[transition-state theory on optB88-vdW//r²SCAN+rVV10] Ru(0001) (clean surface), reaction [C5H14NSi]* + Hf(NMe2)4 → NMe2* + [C5H14NSi]Hf(NMe2)3* (Hf(NMe2)4 = tetrakis(dimethylamido)hafnium) at a full inhibitor layer of (dimethylamino)trimethylsilane (bound by SiMe3(NMe2) → SiC5H14N* + ½ H2; 1.9 per nm²), 1.57 nm² supercell, gas pressure 10 Pa (remark: not checked against measurements; from a constrained structure, not a true saddle; with estimated vibrations): log10 of the rate constant from the adsorbed state in s⁻¹ at 250 °C = -10.2